Q: What does r2SCAN meta-GGA give for BaNiC2 in Amm2?
A: The modulus of the nickel nuclear quadrupole coupling e²Qq/h is 48.2 MHz, the highest nuclear quadrupole resonance frequency of nickel is 24.2 MHz, the electric field gradient Vzz at C is -4.58 ×10²¹ V/m² and the η of the EFG at C is 0.60.

Task: estimate the r2SCAN+rVV10 result for Nb3SBrCl6 in P3m1.
Answer: modulus of the sulfur nuclear quadrupole coupling e²Qq/h 3.16 MHz, highest nuclear quadrupole resonance frequency of sulfur 1.58 MHz, electric field gradient Vzz at Br -2.90 ×10²¹ V/m², η of the EFG at Br 0.00, modulus of the bromine nuclear quadrupole coupling e²Qq/h 21.7 MHz and highest nuclear quadrupole resonance frequency of bromine 10.8 MHz

Task: estimate the r2SCAN meta-GGA result for CrNiB3 in Cmcm.
Answer: modulus of the nickel nuclear quadrupole coupling e²Qq/h 13.6 MHz and highest nuclear quadrupole resonance frequency of nickel 7.11 MHz

Task: estimate the r2SCAN meta-GGA result for ThInH in Cmcm.
Answer: modulus of the indium nuclear quadrupole coupling e²Qq/h 71.9 MHz, highest nuclear quadrupole resonance frequency of indium 11.9 MHz, electric field gradient Vzz at H -0.16 ×10²¹ V/m², η of the EFG at H 0.88, modulus of the hydrogen nuclear quadrupole coupling e²Qq/h 0.011 MHz and highest nuclear quadrupole resonance frequency of hydrogen 0.011 MHz

Task: estimate the r2SCAN meta-GGA result for LaY5In3 in P6_3/mcm.
Answer: modulus of the indium nuclear quadrupole coupling e²Qq/h 51.1 MHz and highest nuclear quadrupole resonance frequency of indium 8.02 MHz

Task: estimate the r2SCAN+rVV10 result for Na2SrBr2Cl2 in C2/m.
Answer: modulus of the strontium nuclear quadrupole coupling e²Qq/h 26.6 MHz, highest nuclear quadrupole resonance frequency of strontium 4.24 MHz, electric field gradient Vzz at Br 5.88 ×10²¹ V/m², η of the EFG at Br 0.05, modulus of the bromine nuclear quadrupole coupling e²Qq/h 43.9 MHz and highest nuclear quadrupole resonance frequency of bromine 21.9 MHz

Task: estimate the r2SCAN+rVV10 result for BiCdInCl6 in P-31c.
Answer: modulus of the chlorine nuclear quadrupole coupling e²Qq/h 17.4 MHz and highest nuclear quadrupole resonance frequency of chlorine 9.03 MHz

Task: estimate the r2SCAN+rVV10 result for C5H12BrNO in P21/m.
Answer: modulus of the nitrogen nuclear quadrupole coupling e²Qq/h 1.31 MHz, highest nuclear quadrupole resonance frequency of nitrogen 0.984 MHz, electric field gradient Vzz at Br 6.28 ×10²¹ V/m², η of the EFG at Br 0.10, modulus of the bromine nuclear quadrupole coupling e²Qq/h 46.9 MHz and highest nuclear quadrupole resonance frequency of bromine 23.5 MHz

Task: estimate the r2SCAN+rVV10 result for NaLiTl2Cl4 in Imma.
Answer: modulus of the lithium nuclear quadrupole coupling e²Qq/h 0.047 MHz and highest nuclear quadrupole resonance frequency of lithium 0.024 MHz

Q: What does r2SCAN meta-GGA give for EuNiAl9 in P6_3/mmc?
A: The modulus of the nickel nuclear quadrupole coupling e²Qq/h is 0.174 MHz and the highest nuclear quadrupole resonance frequency of nickel is 0.098 MHz.

Task: estimate the r2SCAN+rVV10 result for SrCaMgSbAs in Cmc2_1.
Answer: modulus of the arsenic nuclear quadrupole coupling e²Qq/h 42.0 MHz and highest nuclear quadrupole resonance frequency of arsenic 21.6 MHz

Q: What does r2SCAN meta-GGA give for ThReB4 in Cmmm?
A: The modulus of the rhenium nuclear quadrupole coupling e²Qq/h is 131 MHz and the highest nuclear quadrupole resonance frequency of rhenium is 35.3 MHz.

Q: What does r2SCAN meta-GGA give for Be2(BO3)(OH) in Pbca?
A: The modulus of the boron nuclear quadrupole coupling e²Qq/h is 2.54 MHz and the highest nuclear quadrupole resonance frequency of boron is 1.27 MHz.

Task: estimate the r2SCAN+rVV10 result for RbNaHg2I6 in R3.
Answer: modulus of the sodium nuclear quadrupole coupling e²Qq/h 0.470 MHz and highest nuclear quadrupole resonance frequency of sodium 0.235 MHz

Q: What does r2SCAN+rVV10 give for LaI2Cl in Cmcm?
A: The modulus of the iodine nuclear quadrupole coupling e²Qq/h is 126 MHz, the highest nuclear quadrupole resonance frequency of iodine is 33.8 MHz, the electric field gradient Vzz at Cl is -5.43 ×10²¹ V/m², the η of the EFG at Cl is 0.25, the modulus of the chlorine nuclear quadrupole coupling e²Qq/h is 10.7 MHz and the highest nuclear quadrupole resonance frequency of chlorine is 5.42 MHz.

Task: estimate the r2SCAN+rVV10 result for C8H10K2N2Zn in C2/c.
Answer: modulus of the nitrogen nuclear quadrupole coupling e²Qq/h 3.72 MHz and highest nuclear quadrupole resonance frequency of nitrogen 2.86 MHz

Task: estimate the r2SCAN+rVV10 result for Ba5Sb2OS in P4/mmm.
Answer: modulus of the oxygen nuclear quadrupole coupling e²Qq/h 3.43 MHz, highest nuclear quadrupole resonance frequency of oxygen 1.03 MHz, electric field gradient Vzz at S -5.65 ×10²¹ V/m², η of the EFG at S 0.00, modulus of the sulfur nuclear quadrupole coupling e²Qq/h 9.48 MHz and highest nuclear quadrupole resonance frequency of sulfur 4.74 MHz

Q: What does r2SCAN+rVV10 give for Cs4HfTe4 in I-42m?
A: The modulus of the hafnium nuclear quadrupole coupling e²Qq/h is 60.7 MHz, the highest nuclear quadrupole resonance frequency of hafnium is 13.0 MHz, the electric field gradient Vzz at Te is 2.08 ×10²¹ V/m² and the η of the EFG at Te is 0.04.

Task: estimate the r2SCAN meta-GGA result for Zr3GeO in Cmcm.
Answer: modulus of the oxygen nuclear quadrupole coupling e²Qq/h 1.63 MHz and highest nuclear quadrupole resonance frequency of oxygen 0.486 MHz

Task: estimate the r2SCAN meta-GGA result for Mg2Sc3VS8 in R-3m.
Answer: modulus of the scandium nuclear quadrupole coupling e²Qq/h 3.94 MHz, highest nuclear quadrupole resonance frequency of scandium 0.840 MHz, electric field gradient Vzz at V 6.42 ×10²¹ V/m², η of the EFG at V 0.73, modulus of the vanadium nuclear quadrupole coupling e²Qq/h 8.08 MHz and highest nuclear quadrupole resonance frequency of vanadium 1.63 MHz

Task: estimate the r2SCAN+rVV10 result for C2H8INS in P2_1/c.
Answer: modulus of the sulfur nuclear quadrupole coupling e²Qq/h 39.3 MHz, highest nuclear quadrupole resonance frequency of sulfur 21.1 MHz, electric field gradient Vzz at I 7.99 ×10²¹ V/m², η of the EFG at I 0.80, modulus of the iodine nuclear quadrupole coupling e²Qq/h 133 MHz and highest nuclear quadrupole resonance frequency of iodine 36.3 MHz

Q: What does r2SCAN meta-GGA give for CaSc2Cu9 in R-3m?
A: The modulus of the scandium nuclear quadrupole coupling e²Qq/h is 1.22 MHz and the highest nuclear quadrupole resonance frequency of scandium is 0.261 MHz.

Q: What does r2SCAN meta-GGA give for Au5InSb2 in P2_1/m?
A: The modulus of the antimony nuclear quadrupole coupling e²Qq/h is 139 MHz and the highest nuclear quadrupole resonance frequency of antimony is 41.5 MHz.

Q: What does r2SCAN meta-GGA give for BaSrCe2O6 in P21/m?
A: The modulus of the strontium nuclear quadrupole coupling e²Qq/h is 50.3 MHz and the highest nuclear quadrupole resonance frequency of strontium is 8.38 MHz.